compound, space group, system, theory, result
Sc2HfTaRu4, "R-3m, rhombohedral", (02-21)-oriented surface, r²SCAN, surface energy σ 2.72 J/m^2
Cs2Rb3Sr2Ta2O8F3, "P-1, triclinic", -, r²SCAN, magnetization M 0.00 Bohr magnetons per atom